DFT results

Ge(100)-(2×1), with one H on each dimer atom, Al atom (in C2H6Al; bonded to 2 C, and to Ge of the surface) of the adsorbed product of the step Ge-H* + AlMe3 → Ge-AlMe2* + CH4, coverage 0.78 per nm² / r2SCAN+rVV10 (remark: the product may have lower forms) / bond length Al-C: 1.95 Å / bond length Al-Ge (to the surface): 2.47 Å / height above the adsorbate-free surface's top heavy atom: 2.3 Å
clean GaN(101̄0), Al atom (bonded to 2 C, and to N of the surface) of intact adsorbed AlMe3, at a coverage of 1.01/nm² / r2SCAN+rVV10 (remark: partly dissociated, with a bond stretched by over 18%; at best metastable, as a reacted form is lower) / bond length Al-C: 1.95 Å / bond length Al-N (to the surface): 1.89 Å / height above the adsorbate-free surface's top heavy atom: 2.0 Å